Computed values

Crystal, Symmetry, System, Functional, Remark, Result
tetragonal HfGeO₄, I4₁/a, "substitutional Ir on the Ge site, 25% Ir-doped", PBEsol, -, net spin moment of the cell 1 μB; largest spin moment on one atom 0.488 μB
B2 CoSi, -, "substitutional Nb on the Co site, 6.25% Nb-doped", r²SCAN, doubtful, net spin moment of the cell 11.89 μB; largest spin moment on one atom 0.960 μB
tetragonal Sc₅IrZn₄, P4/mmm, "substitutional Mn on the Sc site (site 1 of 3), substituted fraction x = 1/20", r²SCAN, doubtful, net spin moment of the cell 3.204 μB
beta-Mn₃Al₉Si, -, "substitutional vanadium on the Mn site, substituted fraction x = 1/6", MS0, "doubtful: the moment doesn't fit the electron count, so bands are partly filled on this k-mesh", net spin moment of the cell 8.271 μB; largest spin moment on one atom 1.880 μB
Fr4ZnP2, R-3m, "Si substituting for P, 1 in 8", PBEsol, -, net spin moment of the cell 1 μB; largest spin moment on one atom 0.209 μB
InGa7Te2Se6, P1, "neutral Ga vacancy (site 1 of 7), 32-atom cell", r²SCAN+D3(BJ), "doubtful: the moment doesn't fit the electron count, so bands are partly filled on this k-mesh", net spin moment of the cell 0.557 μB; largest spin moment on one atom 0.049 μB
orthorhombic Mg₃MnO₄, Cmmm, "substitutional Al on the Mn site, substituted fraction x = 1/8", PBEsol, "doubtful: the moment doesn't fit the electron count, so bands are partly filled on this k-mesh", net spin moment of the cell 5.213 μB; largest spin moment on one atom 4.151 μB
CrPO₅, -, "substitutional N on the P site in a sheet, substituted fraction x = 1/4", r²SCAN, -, net spin moment of the cell 4 μB; largest spin moment on one atom 0.867 μB
CaWO4, I41/a, "Y substituting for Ca, 12.5% Y", optB88-vdW, -, net spin moment of the cell 1 μB; largest spin moment on one atom 0.267 μB
spinel GeCu₂O₄, I4₁/amd, "substitutional Cr on the Cu site, substituted fraction x = 1/8", r²SCAN, "doubtful: the moment doesn't fit the electron count, so bands are partly filled on this k-mesh", net spin moment of the cell 2.395 μB; largest spin moment on one atom 2.558 μB
ε-InSe, P-6m2, "Co substituting for In (site 2 of 2), 1 in 16", BEEF-vdW, -, net spin moment of the cell 1.999 μB; largest spin moment on one atom 1.913 μB
monoclinic Zn₃AsCl₃, Pm, "substitutional Sn on the As site, substituted fraction x = 1/4", r²SCAN, -, net spin moment of the cell 0.926 μB; largest spin moment on one atom 0.140 μB
orthorhombic Mg₂NiO₄, Imma, "substitutional Au on the Ni site, substituted fraction x = 1/8", r²SCAN+rVV10, -, net spin moment of the cell 1 μB; largest spin moment on one atom 0.513 μB
monoclinic K₂PbSeTe, P2₁/m, "neutral Pb vacancy defect, 40 atoms/cell", LDA, doubtful, net spin moment of the cell 0.000 μB
Ruddlesden-Popper K₃Ni₂F₇, -, "substitutional Ba on the K site (9-fold site), substituted fraction x = 1/6", r²SCAN+rVV10, not the ground state, net spin moment of the cell 7 μB; largest spin moment on one atom 1.632 μB
rhombohedral Mn₂Cr₃GaS₈, R3̄m, "neutral antisite Cr on the Mn sublattice, 28 atoms/cell", TM, -, net spin moment of the cell 1.001 μB; largest spin moment on one atom 4.049 μB
CaVO2, C2/m, "Ti substituting for V, 1 in 8", BLYP, "doubtful: the moment doesn't fit the electron count, so bands are partly filled on this k-mesh", net spin moment of the cell 1.125 μB; largest spin moment on one atom 2.357 μB
trigonal CaZnO₂, P3₁21, "substitutional Ag on the Zn site, substituted fraction x = 1/9", PBEsol, -, net spin moment of the cell 1 μB; largest spin moment on one atom 0.246 μB
tetragonal Cu₂CrSe₄, I4̄2m, "neutral antisite Cr on the Cu sublattice, 35 atoms/cell", LDA, -, net spin moment of the cell 1 μB; largest spin moment on one atom 2.009 μB
orthorhombic Sr₂CaWN₄, Pmn2₁, "substitutional Nb on the W site, substituted fraction x = 1/4", vdW-DF-C09, "doubtful: the moment doesn't fit the electron count, so bands are partly filled on this k-mesh", net spin moment of the cell 0.647 μB; largest spin moment on one atom 0.208 μB
monoclinic Cs₂ZrCl₄Br₂, C2/m, "neutral Cs vacancy defect, 36 atoms/cell", r²SCAN, -, net spin moment of the cell 1 μB; largest spin moment on one atom 0.091 μB
Hf2ZrVSe8, P2/m, "neutral Hf vacancy (site 1 of 2), 24-atom cell", HSE06+D3(BJ), -, net spin moment of the cell 1.194 μB; largest spin moment on one atom 1.361 μB
tetragonal BeCu₂Br₄, I4̄2m, "substitutional Se on the Br site, substituted fraction x = 1/20", r²SCAN+rVV10, -, net spin moment of the cell 1 μB; largest spin moment on one atom 0.199 μB
PbFCl-type CaHCl, P4/nmm, "neutral H vacancy, 48-atom cell", r²SCAN+D4, -, net spin moment of the cell 1 μB; largest spin moment on one atom 0.050 μB
trigonal Ga₃Al₃P₄As₂, P3m1, "neutral Al vacancy defect (site 3 of 3), 48 atoms/cell", SCAN, "doubtful: the moment doesn't fit the electron count, so bands are partly filled on this k-mesh", net spin moment of the cell 1.222 μB; largest spin moment on one atom 0.248 μB
orthorhombic Cu₂SiS₃, Cmc2₁, "substitutional Br on the S site (next to 3 Cu and 1 Si), substituted fraction x = 1/18", PBEsol, -, net spin moment of the cell 0.964 μB; largest spin moment on one atom 0.169 μB
tetragonal LiCaN, P4₂/mmc, "neutral H interstitial defect, 24 atoms/cell", PBEsol, doubtful, net spin moment of the cell 0.183 μB; largest spin moment on one atom 0.004 μB
orthorhombic SrFeGa₄, Pmma, "substitutional Ge on the Ga site (4-fold site), substituted fraction x = 1/16", HSE06, doubtful: a label or description may not fit the structure that was computed, net spin moment of the cell 7.782 μB
monoclinic Sn₂Nb₂O₇, C2/m, "substitutional Ga on the Sn site, 25% Ga-doped", AK13, -, net spin moment of the cell 1 μB
orthorhombic Fr₂TlTaO₄, Imm2, "neutral Tl vacancy defect, 32 atoms/cell", r²SCAN, -, net spin moment of the cell 1 μB; largest spin moment on one atom 0.168 μB
NbAu2, P6/mmm, "Mn substituting for Nb, 1 in 9", HSE06, doubtful, net spin moment of the cell 4.558 μB
monoclinic SiSe₂, P2₁/c, "substitutional Cl on the Se site (site 3 of 4), substituted fraction x = 1/32", r²SCAN+D3(BJ), -, net spin moment of the cell 1 μB; largest spin moment on one atom 0.295 μB